ordered AlTe0.5Se0.5, neutral antisite Se on the Te sublattice (Se_Te) in a sheet, supercell of 36 atoms by LDA (remark: doubtful) → E_vac − E_VBM 5.7 eV
CuPt-type In0.5Al0.5P, (11-20)-oriented surface, 4.0 Å thick layer by GGA-PBE (remark: doubtful: it includes the strain energy of another functional's geometry) → E_surf 0.6 J/m^2